Q: What does a search for hops corrected in HSE06 (with a learned potential, which alone relaxed some or all structures) give for orthorhombic La2CoO4 (Cmce) (ion: Cu, by: interstitial, directions: 1)?
A: The copper interstitial migration energy along the most favorable pathway (HSE06) is 0.134 eV.

Q: What does r2SCAN give for a cobalt interstitial (Coᵢ) in monoclinic Ga₂S₃ (Cc) (remark: may include the filling of a band)?
A: The Co binding energy (one added atom) is -1.59 eV.

Q: What does r2SCAN+rVV10 give for the (101̄1) facet of K₂PtC₆N₆ (P3̄1m) (remark: perhaps lowered by a distortion)?
A: The specific surface energy is 0.3 J m-2.

Q: What does r2SCAN+rVV10 give for Ba5In2O2 (C2/m)?
A: The enthalpy of formation is -1.5 eV/atom.

Q: What does r2SCAN+rVV10 give for GaBi₂Se₄ (R3̄m) (remark: the magnetic order is undecided)?
A: The net magnetic moment μ is 0.0 μB/atom.

Task: estimate the r2SCAN result for Sc₄SbTe₃ (I4/mmm).
Answer: enthalpy of formation -1.2 eV/atom

Q: What does HSE06 give for ULi₃O₄ (I4/mmm)?
A: The computed E_gap is 3.7 eV.

Q: What does G0W0@r2SCAN give for coesite (SiO2) (C2/c)?
A: The computed direct QP gap (G₀W₀+SOC) is 9.75 eV and the computed G₀W₀+SOC gap difference Eg(direct) − Eg(fundamental) is 0.21 eV.

Task: estimate the r2SCAN result for Na5Hf2F13 (C2/m).
Answer: enthalpy of formation -3.6 eV/atom

Task: estimate the r2SCAN result for the (3 1 1̄) facet of ordered Hg₀.₅Cd₀.₅O (C2/m).
Answer: specific surface energy 0.6 J m-2

Task: estimate the HSE06 result for WMn₃O₆ (R3̄).
Answer: computed minimum direct band gap 3.04 eV, density 6.21 g/cm^3 and decomposition energy ΔEd (compound minus competing phases) 18 meV atom⁻¹

Q: What does HSE06+D3 give for GaZnPS (R3m)?
A: The density is 4.13 g/cm^3 and the decomposition energy ΔEd (compound minus competing phases) is 250 meV atom⁻¹.

Q: What does HSE06+D3 give for CdAsP (I2₁2₁2₁)?
A: The net magnetic moment μ is 0.0 μB/atom.

Task: estimate the r2SCAN result for a dilute Sn solute in Ti2TaC3 (Pnma).
Answer: solution energy of Sn 4.54 eV, tin solution energy E_sol at saturation 4.54 eV and change in crystal volume on incorporating a single tin impurity 3.9 Å3

Q: What does r2SCAN give for GaRh₂Li₃ (P3̄m1)?
A: The bulk modulus is 71 GPa.

Task: estimate the r2SCAN result for WGa₁₆Bi₇S₃₂ (I4).
Answer: cell volume per atom 25 Å³/atom

Task: estimate the HSE06 result for a neutral oxygen vacancy (V_{O}) in Ag₃SbO₄ (P4₁22) (O-rich).
Answer: ΔEf 1.9 eV

Task: estimate the r2SCAN+rVV10 result for a sulfur interstitial (Sᵢ) in Sr₃Cs₂Cl₈ (C2/m) (remark: with one Cl atom pushed out of its site).
Answer: S binding energy (one added atom) -1.49 eV and ΔV_rel(S_i) 6.0 Å3

Q: What does r2SCAN give for the (0 1 1) facet of OII-HfO₂?
A: The specific surface energy is 1.4 J m-2.

Q: What does HSE06 give for Ag₂KPS₄ (I4̄2m)?
A: The computed minimum direct band gap is 2.81 eV.

Q: What does r2SCAN+rVV10 give for Sc₃AsTe₂ (C2/m)?
A: The cell volume per atom is 24 Å³/atom.

Q: What does r2SCAN give for the (1 0 1̄) facet of TiZr₅N₆ (C2/m)?
A: The specific surface energy is 1.5 J m-2.

Q: What does r2SCAN give for ZnAg₂SiSe₃S (Cm)?
A: The density is 5.17 g/cm^3, the decomposition energy ΔEd (compound minus competing phases) is 52 meV atom⁻¹ and the cohesive energy is 3.27 eV/atom.

Task: estimate the HSE06 result for GaRbTe₂ (I4/mcm).
Answer: computed E_gap 1.7 eV

Q: What does r2SCAN give for the (1 2 1) facet of BeAg₂SiSe₄ (I4̄)?
A: The specific surface energy is 0.4 J m-2.

Task: estimate the r2SCAN result for Cd₂OTe (I4̄2d).
Answer: net magnetic moment μ 0.0 μB/atom

Task: estimate the r2SCAN result for SnRh₂Ba₂ (Immm).
Answer: density 7.38 g/cm^3, decomposition energy ΔEd (compound minus competing phases) 52 meV atom⁻¹, cohesive energy 4.09 eV/atom and D(EF) 0.88 per eV per atom

Task: estimate the r2SCAN result for Ga₄Pd₆Ba (P6̄m2).
Answer: enthalpy of formation -0.7 eV/atom

Task: estimate the r2SCAN result for ZnNi₂Ba (Pmma).
Answer: cell volume per atom 20 Å³/atom

Task: estimate the r2SCAN result for Ti₃MgLa₂Ca₂O₁₂ (P1).
Answer: density 5.08 g/cm^3, decomposition energy ΔEd (compound minus competing phases) 14 meV atom⁻¹ and cohesive energy 6.59 eV/atom

Task: estimate the r2SCAN result for the (0 1 1) facet of Rh₄SiAs₃ (Pm).
Answer: specific surface energy 1.1 J m-2

Task: estimate the r2SCAN result for VW2B4 (Immm).
Answer: bulk modulus 327 GPa